NbAu4(101) surface (I4/m, #87) (10.5 Å film) was studied in r²SCAN, where its DOS within ~0.2 eV of EF equals 0.580 states/eV per atom.
Within LDA, Ni2AgSi(110) surface (P4/mmm, #123) (3.9 Å film) is found to have a DOS within ~0.2 eV of EF of 0.625 states/eV per atom.
Within LDA, BaPd2Al (Pmmn, #59) is found to have a DOS within ~0.2 eV of EF of 0.384 states/eV per atom.
Within PBEsol, Zr3In (P63/mmc, #194) is found to have a DOS within ~0.2 eV of EF of 0.973 states/eV per atom, a shear modulus (VRH average) of 43.22 GPa, a polycrystalline Young's modulus (Hill) of 114.0 GPa, an elastic tensor component C11 of 163.6 GPa, an elastic tensor component C12 of 86.98 GPa and an elastic tensor component C13 of 61.92 GPa.
Within PBEsol, the (110) surface of CrMn2Ga (P4/mmm) (6.0 Å film) (remark: doubtful) is found to have a DOS within ~0.2 eV of EF of 0.700 states/eV per atom, a spin polarization near the Fermi level of -42.71 % and a largest single-site spin moment (m_max) of 2.377 μ_B.
The (10-10) surface of HfZr2C3 (P-3m1) (8.5 Å film) was studied in HSE06, where its DOS within ~0.2 eV of EF equals 0.394 states/eV per atom.
FeRhPd(110) surface (P4/nmm, #129) (3.8 Å film) was studied in PBEsol+SOC (remark: doubtful), where its DOS within ~0.2 eV of EF equals 1.545 states/eV per atom.
Within PBEsol, L21 NdCu2In(110) surface (4.7 Å film) (remark: doubtful) is found to have a DOS within ~0.2 eV of EF of 2.044 states/eV per atom.
Bi2SbGaTe6 (Pm, #6) was studied in PBEsol, where its DOS within ~0.2 eV of EF equals 0.119 states/eV per atom.
Within HSE06, the (001) surface of LaIr4B4 (P42/n) (5.9 Å film) is found to have a DOS within ~0.2 eV of EF of 0.333 states/eV per atom.
Within rVV10, a 2D sheet of Sn2Se3 (R-3m, #166) (3 layers) is found to have a DOS within ~0.2 eV of EF of 0.489 states/eV per atom.
La4AuAg2Ga (R-3m, #166) was studied in HSE06, where its DOS within ~0.2 eV of EF equals 0.660 states/eV per atom.
A (100) film of LaPdGaAl2 (about 9 Å thick ({100} on the underlying tetragonal axes)) was studied in r²SCAN, where its DOS within ~0.2 eV of EF equals 0.626 states/eV per atom.
Ta5Pt(110) surface (C2/m, #12) (6.3 Å film) was studied in PBEsol, where its DOS within ~0.2 eV of EF equals 0.872 states/eV per atom.
Within PBEsol, CaAuAs(11-20) surface (P-6m2, #187) (15.2 Å film) is found to have a DOS within ~0.2 eV of EF of 0.290 states/eV per atom.
Sc3As2Se(100) surface (Immm, #71) (7.6 Å film) was studied in rMS-RPBEl, where its DOS within ~0.2 eV of EF equals 0.456 states/eV per atom.